Simulation summary

crystal; space group; method; result
La1 Pt3 S4; Pm-3n; r2SCAN meta-GGA; calculated E_gap with SO coupling 0.00 eV
Ho2SiO5; P21/c; r2SCAN meta-GGA; "shear modulus of elasticity 64.3 GPa; modulus of elasticity in tension 169 GPa; Poisson's ratio (μ) 0.32; mass per unit volume 7.41 g/cm3; bulk modulus 152 GPa; universal anisotropy index A^U 0.49"